DFT results

At the DFT-PBEsol level, neutral V_{Pb} in Ge2PbSi [R3m] (28-atom supercell) shows an average nearest-neighbor outward relaxation at the defect site of -0.646 Å and a maximum atomic displacement in the host lattice of 0.827 Å.
At the DFT-PBEsol level, neutral Li_{Al} in AlLiO2 [P41212] (32-atom supercell) shows an average nearest-neighbor outward relaxation at the defect site of 0.139 Å and a maximum atomic displacement in the host lattice of 0.203 Å.
According to PBE+D3(BJ), a neutral Se vacancy (site 1 of 3) in In3GaTeSe3 [P3m1] (32-atom cell) has an average nearest-neighbor outward relaxation at the defect site of -0.271 Å and a maximum atomic displacement in the host lattice of 0.274 Å.
At the DFT-PBE level, neutral V_{Fe} in Co4Fe [I4/mmm] (25-atom supercell) shows an average nearest-neighbor outward relaxation at the defect site of -0.060 Å and a maximum atomic displacement in the host lattice of 0.154 Å.
According to r²SCAN+D3(BJ), neutral V_{In} (next to 1 In and 3 Se) in GaIn3SSe3 [P3m1] (32-atom supercell) has an average nearest-neighbor outward relaxation at the defect site of -0.768 Å and a maximum atomic displacement in the host lattice of 1.250 Å.
According to DFT-PBE, a neutral O vacancy in corundum-type Ti2O3 [R-3c] (40-atom cell) has an average nearest-neighbor outward relaxation at the defect site of 0.006 Å and a maximum atomic displacement in the host lattice of 0.077 Å.
According to PBE+D3(BJ), neutral S_{Se} (site 2 of 7) in Mo2SSe7W2 [P3m1] (36-atom supercell) has an average nearest-neighbor outward relaxation at the defect site of -0.036 Å and a maximum atomic displacement in the host lattice of 0.036 Å.
According to DFT-PBEsol, a neutral Nb vacancy in Cu3NbSe2S2 [Cmm2] (32-atom cell) has an average nearest-neighbor outward relaxation at the defect site of -0.133 Å and a maximum atomic displacement in the host lattice of 0.214 Å.
At the DFT-PBEsol level, neutral Sn_{Zr} (site 2 of 2) in C2Ca3Sn2Zr3 [P-4m2] (30-atom supercell) shows an average nearest-neighbor outward relaxation at the defect site of 0.015 Å and a maximum atomic displacement in the host lattice of 0.126 Å.
At the DFT (r2SCAN) level, neutral Cl_{Br} in AsBr3Cl2Mg4 [P31m] (30-atom supercell) shows an average nearest-neighbor outward relaxation at the defect site of -0.082 Å and a maximum atomic displacement in the host lattice of 0.131 Å.
At the DFT-PBE level, a neutral Mg-on-Ga antisite in spinel MgGa2O4 [Fd-3m] (28-atom cell) shows an average nearest-neighbor outward relaxation at the defect site of 0.060 Å and a maximum atomic displacement in the host lattice of 0.073 Å.
At the DFT-PBE level, neutral Si_{C} (site 5 of 6) in C6Si5Sn [P3m1] (36-atom supercell) shows an average nearest-neighbor outward relaxation at the defect site of 0.240 Å and a maximum atomic displacement in the host lattice of 0.304 Å.
At the PBE+D3(BJ) level, a neutral Ga-on-Se antisite in Ga2SeS [P-3m1] (32-atom cell) shows an average nearest-neighbor outward relaxation at the defect site of -0.128 Å and a maximum atomic displacement in the host lattice of 0.128 Å.
At the DFT (r2SCAN) level, neutral Mo_{W} in MoO6W [P4mm] (32-atom supercell) shows an average nearest-neighbor outward relaxation at the defect site of -0.009 Å and a maximum atomic displacement in the host lattice of 0.019 Å.
According to DFT-PBEsol, a neutral N vacancy (next to 1 Al, 1 In and 3 Mg) in MgAlInTiN4 [P3m1] (32-atom cell) has an average nearest-neighbor outward relaxation at the defect site of 0.052 Å and a maximum atomic displacement in the host lattice of 0.556 Å.
According to DFT-PBEsol, neutral V_{Sr} in NbO6Sr2Ti [Fm-3m] (30-atom supercell) has an average nearest-neighbor outward relaxation at the defect site of 0.057 Å and a maximum atomic displacement in the host lattice of 0.113 Å.